Calculated properties

Compound, Space group, System, Theory, Remark, Result, lab value
Nb3MoAs6, Cm, -, PET-OMAD-S (machine-learned potential), -, enthalpy of formation -0.4 eV/atom, -
ZrTaRu, -, "(110) film, about 11 Å thick, with Rh for the outermost Ru", HSE12s, -, DOS within ~0.2 eV of EF 0.574 states/eV per atom, -
KPbF2Br(100) slab, Cmcm, 5.9 Å film, GGA-PBEsol, -, surface energy γ 0.3 J m⁻², -
La3Au2Si4(110) slab, C2/m, 7.9 Å film, HSE, -, electron work function 3.2 eV, -
TaPt2(001) slab, Immm, 12.7 Å film, r²SCAN, -, mean nearest-neighbor separation 2.783 Å; vertical distance between the film's topmost and bottommost nuclei 11.22 Å; closest atom–atom distance 2.779 Å, -
Ca2CoTeO6, P21/c, "neutral Ca(Co) center, 40-atom cell", PBEsol+SOC, -, total magnetic moment per cell 8.987 μB; largest local magnetic moment (spin contribution) 2.550 μB; largest orbital moment magnitude on any atom 0.171 μB, -
RbLiCl2(100) slab, P4/nmm, 9.4 Å film, HSE12s, -, calculated Eg 6.2 eV, -
MnNi3Zn2(10-10) slab, P-3m1, 3.5 Å film, r²SCAN, -, electron work function 4.2 eV, -
AuGaSe2, I-42m, -, r²SCAN, -, enthalpy of formation -0.4 eV/atom, -
ilmenite-type ZnGeO3, R-3, "Pd(Zn) center, 1 in 8", r²SCAN+rVV10, -, ΔE_sub 3.5 eV, -
InSb2Se, P-1, "(100) surface, 8.0 Å film", HSE, -, electron affinity χ 4.4 eV, -
ReCl2Br2, Immm, "Se substituting for Cl, 1 in 12", PBEsol0, -, calculated HOMO-LUMO gap 1.458 eV; total magnetic moment per cell 1 μB; largest local magnetic moment (spin contribution) 1.353 μB, -
SrLaAgS2Te, Cmcm, "neutral Te(S) center, 36-atom cell", HSE, -, calculated max. energy gap near EF 1.792 eV; calculated HOMO-LUMO gap 1.792 eV, -
MgFeRhPt, F-43m, "Ni substituting for Rh, 1 in 8", r²SCAN, -, ΔE_sub 0.8 eV, -
Cu4Ag3In3Sn2, Cm, -, HSE, -, calculated Eg 0.0 eV, -
FeCo2Al8, Immm, "(001) surface, 15.9 Å film", r²SCAN, not the ground state, magnetic moment per atom 0.1 μB per atom, -
Y4Zr3O12, R-3, -, HSE, -, enthalpy of formation -3.7 eV/atom, -
LaNiAl4Ge2, R-3m, -, GGA-PBEsol, -, cell volume per atom 19 Å3/atom, -
Y2NiZn, Fm-3m, "Cu(Ni) center, 1 in 8", HSE, -, ΔE_sub 0.2 eV, -
Au4In, C2/m, "neutral In(Au) center, 30-atom cell, Au-rich", PET-OMat-S (machine-learned potential), -, ΔEf 0.6 eV, -
Mg3La2YZn6In3, F222, -, r²SCAN, -, DOS within ~0.4 eV of EF 0.476 states/eV per atom; alloy formation enthalpy from the F222 parent compounds MgLaZn2In and MgYZn2In 2.880 meV atom⁻¹, -
GaPOS3, P1, -, MACE-MPA-0 (machine-learned potential), -, shear modulus (VRH average) 13.68 GPa; VRH Young's modulus 33.46 GPa; Hill-averaged Poisson ratio 0.223, -
Zr3Pd2Al, P4/mmm, "Y(Zr) center (next to 4 Al, 4 Pd and 4 Zr), 1 in 12", HSE, doubtful: it relaxed to a cell whose proportions differ from the given one's by over 8%, ΔE_sub -0.2 eV, -
CsRbSr2Cl6, Cmmm, -, rev-vdW-DF2, -, cell volume per atom 34 Å3/atom, -
La3NbBi5, P63/mcm, -, r²SCAN, -, DOS within ~0.4 eV of EF 0.617 states/eV per atom, -
ThIn2PbTe4, P2/m, "Tl(In) center (site 1 of 2), 1 in 8", r²SCAN, -, ΔE_sub -0.4 eV, -
ZnAs2, I4122, "neutral V(Zn) center, 24-atom cell", WC, -, calculated max. energy gap near EF 0.597 eV; calculated HOMO-LUMO gap 0.000 eV, undoped ZnAs2 (P21/c): band gap 0.9 eV (298 K)
Ga5NAs4(100) slab, Imm2, 7.7 Å film, DFT-LDA, doubtful: it includes the strain energy of another functional's geometry, surface energy γ 0.8 J m⁻², -
BaCrO4, I41/amd, "(110) surface, 11.1 Å film", GGA-PBEsol, -, electron affinity χ 4.4 eV, -
YAlO3, Pnma, "C(O) center (5-fold site), 1 in 24", GGA-PBEsol, -, ΔE_sub 9.4 eV, -
AuCuSi2, P2/m, "neutral Au(Si) center, 32-atom cell", GGA-PBEsol, -, DOS within ~0.4 eV of EF 0.235 states/eV per atom, -
ScTl5S4, C2/m, -, TASK, -, me* 0.42 mₑ, -